Computed values

- O vacancy with added H near the amorphous HfO2/amorphous SiO2 interface, 1.2 Å deep in a-HfO2, measured from interface 1: TASK (remark: one site in one model; a metastable level in HSE06; the glass itself may hold the carrier; includes a wider rearrangement of the stack; its rebonding leaves an atom further out short of a bond; its depth differs with its charge; the same calculation in HSE06 missed its lab check) 0/-1 CTL referenced to the VBM of amorphous HfO2 4.42 eV
- interstitial H atom in the vicinity of the a-HfO2/a-Al2O3 interface, host a-Al2O3, depth from interface 2: 0.3 Å, bonded neighbors: 1 O at q = +1, 2 Hf at q = -1: DFT (r2SCAN) (remark: one site in one model; a metastable level in HSE06; not converged with the cell's size; the same calculation in HSE06 missed its lab check) 0/-1 CTL referenced to the VBM of amorphous HfO2 0.70 eV